crystal	space group	method	shear modulus [GPa]	Young's modulus [GPa]
Ag2CdSiS4	#7	r2SCAN+rVV10	15	41
LiSnCl3	#161	DFT (r2SCAN)	6	16
Hg3In2Te6	#5	r2SCAN+rVV10	14	36
ordered Ga0.25Al0.75Sb	#215	r2SCAN+rVV10	33	82.3
TaO	#221	DFT (PBEsol)	179.8	446
Li2Sn(OH)6	#14	DFT (r2SCAN)	26	66
NaZn2GaSe4	#82	r2SCAN+rVV10	17	45
Ba2CaP2	#72	r2SCAN+rVV10	16	42